Within B3LYP-D4/C-PCM, the intermediate in the aqueous cleavage of the Si-N bond of Si(SiH3)3-NHSiH3 (a cluster model of silicon-rich nitride) by water (3 further explicit waters, in pure water, associative path; at this point: adduct) is found to have a silicon–nitrogen separation along the bond to the leaving group of 1.814 Å, a Si–O distance to the incoming group of 1.834 Å and a bond angle between the newly attached and departing groups of 85 deg. Within optB88-vdW//rev-vdW-DF2, the reaction MoH2Cp2* → MoH2(cyclo[CCHCHCHCH])(Cp)* + H* on Si-terminated tetragonal MoSi2(112) precovered with 4.8 CH3 per nm² (A = 1.65 nm²) (remark: the same calculation in rev-vdW-DF2 missed its lab check on clean surfaces' barriers; it binds differently on the clean surface) is found to have a transition-state destabilisation relative to the clean surface, both energies referenced to the gas (positive = less stable) of 1.16 eV.